Simulation summary

MgIn4Sn4 in I4/mmm by DFT (r2SCAN) -> heat of formation 0.07 eV atom⁻¹
BiGaAl₂Se₆ in C2/c by r2SCAN+rVV10 -> heat of formation -0.72 eV atom⁻¹
Pd5Sb2Se2 in C2/m by DFT (r2SCAN) -> heat of formation -0.31 eV atom⁻¹
NaSi₆ in Cmcm by DFT (r2SCAN) -> heat of formation 0.04 eV atom⁻¹